Cs2F2I4U (C2/m, No. 12) was studied in r2SCAN+U, where its effective density of valence states at 300 K equals 4.9e+19 per cm³, its distance to the next valence band of its spin equals 0.23 eV and its distance to the valence top of the other spin equals 0.58 eV.
Ga2Mn3Zn (P4/mmm, No. 123) was studied in r²SCAN, where its interband ε2 (0.5 eV) equals 50, its interband ε2 (0.75 eV) equals 38, its interband ε2 (1 eV) equals 29, its interband ε2 (1.25 eV) equals 23, its interband ε2 (1.5 eV) equals 20 and its interband ε2 (2 eV) equals 17.